Computed values

Formula & Case & Theory & Remark & Number of free holes per dopant \\
\hline
carbon-doped InSb (F-43m) with a dopant concentration of 9.0×10²⁰ atoms/cm³ (6.25% of the antimony replaced) & regular array of uncharged dopant atoms, r2SCAN+rVV10-optimized cell of the undoped host, spin-orbit effects omitted & r2SCAN & not checked against measurements & 1 \\
InAs (F-43m) with a substitutional mercury concentration of 1.1×10²¹ cm⁻³ (6.25% of the indium sublattice) & regular array of uncharged dopant atoms, r2SCAN+rVV10-optimized cell of the undoped host, spin-orbit effects omitted & r2SCAN & not checked against measurements & 1 \\